First-principles data

Formula  Space group  System  Theory  Remark  Result
hafnium pentatelluride (HfTe5)  Cm  -  LDA  -  density of states within about 0.2 eV of the Fermi energy 0.052 states/eV per atom
BaSi6  Cmcm  -  r2SCAN+SOC  -  density of states within about 0.4 eV of the Fermi energy 0.304 states/eV per atom
strontium hydride fluoride (SrHF)  P4/nmm  (101)-oriented surface, 13.3 Å thin film  LAK  -  ionization potential (IP) 5.0 eV
Ga8RhSc2  Cmmm  -  HISS  -  density of states within about 0.4 eV of the Fermi energy 0.252 states/eV per atom
(10-10) Al3Cu2NiZr3 surface  P-62m  11.2 Å thin film  PBEsol  -  WF 3.5 eV
(110) Co2CrIr surface  Cmcm  8.8 Å thin film  r²SCAN  doubtful  WF 4.9 eV
CGa2Mo2  P63/mmc  molybdenum-site silicon (SiMo), site fraction 1/16  HSE06  doubtful  substitutional energy 3.0 eV
CaZnO2  P3121  Ga substituting for Zn, 1 in 9  r²SCAN  -  substitutional energy 0.4 eV